Calculations on the (0 0 1) surface of monoclinic Al2V2O7 (aluminum vanadium oxide) (C2/c) (thickness t = 4.8 Å) with r2SCAN yield a mean nearest-neighbor separation of 1.758 Å, a slab thickness between the outermost nuclei of 3.938 Å and a shortest nearest-neighbor distance of 1.730 Å. Calculations on the (101) surface of Ta5W4Pt (P4/mmm) (12.7 Å film) with r2SCAN yield a mean nearest-neighbor separation of 2.702 Å, a slab thickness between the outermost nuclei of 11.78 Å and a shortest nearest-neighbor distance of 2.615 Å. Calculations on the (1 0 0) surface of famatinite-type In0.25Ga0.75N (thickness t = 9.3 Å) with HSE06 yield a mean nearest-neighbor separation of 1.882 Å, a slab thickness between the outermost nuclei of 8.523 Å and a shortest nearest-neighbor distance of 1.211 Å. Calculations on the (1 0 0) surface of tetragonal KAg2VO4 (potassium silver vanadium oxide) (I-42m) (thickness t = 5.8 Å) with HSE06 yield a mean nearest-neighbor separation of 1.965 Å, a slab thickness between the outermost nuclei of 4.617 Å and a shortest nearest-neighbor distance of 1.691 Å. Calculations on the (10-11) surface of rhombohedral intermetallic Ta7Ir6 (R-3m) (thickness t = 4.5 Å) with r2SCAN yield a mean nearest-neighbor separation of 2.576 Å, a slab thickness between the outermost nuclei of 3.674 Å and a shortest nearest-neighbor distance of 2.530 Å. With HSE06, we obtain for the (0 1 0) surface of monoclinic Zn5S2SeTe2 (Cm) (thickness t = 8.1 Å) a mean nearest-neighbor separation of 2.377 Å, a slab thickness between the outermost nuclei of 6.919 Å and a shortest nearest-neighbor distance of 2.271 Å. With r2SCAN, we obtain for the (11-20) surface of SrCaRhGa (R3m) (10.6 Å film) a mean nearest-neighbor separation of 2.724 Å, a slab thickness between the outermost nuclei of 8.828 Å and a shortest nearest-neighbor distance of 2.366 Å. With r2SCAN, we obtain for the (11-20) surface of trigonal Sc3HfSn2C2 (scandium hafnium tin carbide) (P3m1) (thickness t = 6.7 Å) a mean nearest-neighbor separation of 2.357 Å, a slab thickness between the outermost nuclei of 4.907 Å and a shortest nearest-neighbor distance of 2.106 Å. Calculations on the (1 1 0) surface of orthorhombic intermetallic AuCu2Zn (Pmmm) (thickness t = 13.1 Å) with r2SCAN yield a mean nearest-neighbor separation of 2.588 Å, a slab thickness between the outermost nuclei of 11.17 Å and a shortest nearest-neighbor distance of 2.551 Å. Calculations on the (10-10) surface of hexagonal Sc3RhAl3Si2 (scandium rhodium aluminum silicide) (P-62m) (thickness t = 22.8 Å) with r2SCAN yield a mean nearest-neighbor separation of 2.617 Å, a slab thickness between the outermost nuclei of 21.62 Å and a shortest nearest-neighbor distance of 2.524 Å. Calculations on the (1 1 0) surface of tetragonal intermetallic Y2ScZn (P4mm) (thickness t = 7.3 Å) with r2SCAN yield a mean nearest-neighbor separation of 2.988 Å, a slab thickness between the outermost nuclei of 5.018 Å and a shortest nearest-neighbor distance of 2.750 Å. Calculations on the (0 0 1) surface of monoclinic intermetallic Mg2Au2Ag3 (C2/m) (thickness t = 12.9 Å) with r2SCAN yield a mean nearest-neighbor separation of 2.766 Å, a slab thickness between the outermost nuclei of 11.89 Å and a shortest nearest-neighbor distance of 2.722 Å. With r2SCAN, we obtain for the (1 0 0) surface of tetragonal intermetallic NiAl2 (I4/mmm) (thickness t = 4.0 Å) a mean nearest-neighbor separation of 2.347 Å, a slab thickness between the outermost nuclei of 2.727 Å and a shortest nearest-neighbor distance of 2.273 Å. Calculations on the (1 1 0) surface of monoclinic FrPbSb (francium lead antimonide) (C2/m) (thickness t = 8.6 Å) with r2SCAN yield a mean nearest-neighbor separation of 3.252 Å, a slab thickness between the outermost nuclei of 7.404 Å and a shortest nearest-neighbor distance of 2.848 Å. With r2SCAN, we obtain for the (001) surface of CaZnP (C2/m) (12.5 Å film) a mean nearest-neighbor separation of 2.608 Å, a slab thickness between the outermost nuclei of 9.849 Å and a shortest nearest-neighbor distance of 2.465 Å. Calculations on the (1 0 0) surface of tetragonal InGaAl2P4 (indium gallium aluminum phosphide) (I-42m) (thickness t = 13.9 Å) with HSE06 yield a mean nearest-neighbor separation of 2.376 Å, a slab thickness between the outermost nuclei of 13.70 Å and a shortest nearest-neighbor distance of 2.264 Å. Calculations on the (1 1 0) surface of cubic intermetallic BaCd (Pm-3m) (thickness t = 14.7 Å) with r2SCAN yield a mean nearest-neighbor separation of 3.579 Å, a slab thickness between the outermost nuclei of 12.07 Å and a shortest nearest-neighbor distance of 3.523 Å. With HSE06, we obtain for the (0 0 1) surface of celestine (SrSO4) (thickness t = 6.9 Å) a mean nearest-neighbor separation of 1.648 Å, a slab thickness between the outermost nuclei of 6.191 Å and a shortest nearest-neighbor distance of 1.437 Å. Calculations on a sheet of MgMn2Cl6 (C2/m) (1 layer) with r2SCAN+rVV10 (remark: not the ground state) yield a mean nearest-neighbor separation of 2.515 Å, a vertical distance between the top and bottom atoms of 2.793 Å, a lattice parameter a of 3.649 Å and a lattice constant b of 18.97 Å. Calculations on the (1 1 0) surface of tetragonal intermetallic Sc4Rh3Cu (P4/mmm) (thickness t = 11.2 Å) with r2SCAN yield a mean nearest-neighbor separation of 2.707 Å, a slab thickness between the outermost nuclei of 9.168 Å and a shortest nearest-neighbor distance of 2.607 Å. Calculations on the (0 0 1) surface of orthorhombic TiCuB (titanium copper boride) (Cmcm) (thickness t = 4.5 Å) with r2SCAN yield a mean nearest-neighbor separation of 2.059 Å, a slab thickness between the outermost nuclei of 3.091 Å and a shortest nearest-neighbor distance of 1.717 Å. Calculations on the (0 1 0) surface of orthorhombic Au3Sb2 (gold antimonide) (Ibam) (thickness t = 17.0 Å) with r2SCAN yield a mean nearest-neighbor separation of 2.748 Å, a slab thickness between the outermost nuclei of 14.35 Å and a shortest nearest-neighbor distance of 2.693 Å. With r2SCAN, we obtain for the (100) surface of Y2Rh2Au (P4/mbm) (10.7 Å film) a mean nearest-neighbor separation of 2.748 Å, a slab thickness between the outermost nuclei of 9.488 Å and a shortest nearest-neighbor distance of 2.661 Å. Calculations on the (110) surface of CoNiCuAl3 (P4mm) (6.1 Å film) with PBEsol yield a mean nearest-neighbor separation of 2.441 Å, a slab thickness between the outermost nuclei of 4.234 Å and a shortest nearest-neighbor distance of 2.370 Å. With HSE06, we obtain for the (0 1 0) surface of orthorhombic Mg2Cd3Se2Te3 (Imm2) (thickness t = 6.7 Å) a mean nearest-neighbor separation of 2.665 Å, a slab thickness between the outermost nuclei of 5.037 Å and a shortest nearest-neighbor distance of 2.542 Å. Calculations on the (10-10) surface of hexagonal intermetallic Mg2RuGa (P63/mmc) (thickness t = 7.5 Å) with r2SCAN yield a mean nearest-neighbor separation of 2.542 Å, a slab thickness between the outermost nuclei of 5.995 Å and a shortest nearest-neighbor distance of 2.397 Å. Calculations on a (100) film of V2WSi2 (about 10 Å thick (on the ordered crystal's own axes), with Ta for the outermost V) with PBEsol yield a mean nearest-neighbor separation of 2.461 Å, a vertical distance between the top and bottom atoms of 8.447 Å and a separation between a replacement atom and the closest atom in the rest of the thin film of 2.513 Å. Calculations on the (0 1 0) surface of monoclinic intermetallic MgLa2Pt2Al3 (Cm) (thickness t = 8.7 Å) with r2SCAN yield a mean nearest-neighbor separation of 2.656 Å, a slab thickness between the outermost nuclei of 6.884 Å and a shortest nearest-neighbor distance of 2.473 Å. With r2SCAN, we obtain for the (1 1 0) surface of orthorhombic intermetallic ScIrGa2 (Cmcm) (thickness t = 11.5 Å) a mean nearest-neighbor separation of 2.539 Å, a slab thickness between the outermost nuclei of 10.21 Å and a shortest nearest-neighbor distance of 2.476 Å. With r2SCAN, we obtain for the (0 1 0) surface of monoclinic ZrTiNbN3 (zirconium titanium niobium nitride) (C2/c) (thickness t = 9.3 Å) a mean nearest-neighbor separation of 2.110 Å, a slab thickness between the outermost nuclei of 7.738 Å and a shortest nearest-neighbor distance of 2.028 Å. Calculations on the (11-20) surface of hexagonal CoWP2 (cobalt tungsten phosphide) (P63/mmc) (thickness t = 8.2 Å) with r2SCAN yield a mean nearest-neighbor separation of 2.237 Å, a slab thickness between the outermost nuclei of 6.953 Å and a shortest nearest-neighbor distance of 2.107 Å. With PBEsol, we obtain for a (110) film of Sc2HfCu (about 9 Å thick (on the ordered crystal's own axes), with Au for the outermost Cu) a mean nearest-neighbor separation of 2.798 Å, a vertical distance between the top and bottom atoms of 6.700 Å and a separation between a replacement atom and the closest atom in the rest of the thin film of 2.753 Å.